RhCo3TiMg3 [I212121] by MVS -> calculated band gap Eg 0.00 eV
InSiS3 [C2/m] by LDA -> calculated band gap Eg 1.44 eV